DFT results

Compound, Symmetry, Case, Functional, Remark, Result, lab value
tetragonal Zr2AgAl, P4/mmm, +0.5% strain applied along the [110] axis, DFT (LDA), "doubtful: the average over energy may be far from the value at the Fermi level itself, and can even change the other way", density of states within about 0.2 eV of the Fermi energy 0.835 states/eV per atom, -
tetragonal PtAuZn, I4mm, -, DFT-PBEsol, without LO-TO splitting, top zone-centre optical mode 205 cm^-1, -
MgZnS2, I-42d, at 3 GPa, DFT-r2SCAN, -, volume per atom 20 Å^3/atom, -
rhombohedral Pb2CdSnSe4, R3m, -, vdW-DF-cx, doubtful: it includes the strain energy of another functional's geometry, ΔHf -0.5 eV atom⁻¹, -
tetragonal WRu2Ni, I4/mmm, -, DFT-r2SCAN, -, volume per atom 13 Å^3/atom, -
tetragonal TiNbRu2, P4/mmm, -, OFR2, -, density of states within about 0.2 eV of the Fermi energy 1.018 states/eV per atom; average Fermi velocity 3.181 10⁵ m/s, -
1T-silicon ditelluride, -, "(0001)-plane biaxial strain: +2.4%, cell clamped out of plane", r2SCAN+rVV10, -, mean nearest-neighbour (NN) spacing 2.745 Å; minimum first-shell distance around Si 2.745 Å; longest Si bond length in the first coordination shell 2.745 Å, -
tetragonal RuPd2NiGe2, P-4m2, -, vdW-DF-cx, -, density of states within about 0.2 eV of the Fermi energy 0.825 states/eV per atom, -
Mg2Zn2SeTe3, P-4m2, -, rSCAN, doubtful: it includes the strain energy of another functional's geometry, ΔHf -0.8 eV atom⁻¹, -
FeS, P4/nmm, -, PBEsol+SOC, -, density of states within about 0.4 eV of the Fermi energy 0.667 states/eV per atom, -
rhombohedral Sr2BiNbO6, R-3, -, DFT (LDA), -, directionally averaged hole effective mass (harmonic mean) 0.420 m_e, -
tetragonal ordered GaP0.2As0.8, I-4m2, -, evGW@r2SCAN, -, calculated lowest direct bandgap 1.843 eV, "GaP0.2As0.8 (alloy, F-43m): band gap 1.67 eV (polycrystal, 1e+17 carriers per cm³, 300 K, direct, electroreflectance)"
tetragonal ordered BeSe0.4Te0.6, I-4m2, 12 GPa, DFT-r2SCAN, -, relative change in volume ΔV/V0 -12.90 %, -
orthorhombic BaAgInSn2, Imm2, -, DFT-HSE06, -, ΔHf -0.4 eV atom⁻¹, -
V2Mn, I4/mmm, -0.5% biaxial strain in the (110) plane, DFT-r2SCAN, -, out-of-plane strain normal to (110) 0.459 %, -
tetragonal NaAlVO4, I-4, -, MACE-MPA-0 (machine-learned potential), -, volume per atom 15 Å^3/atom, -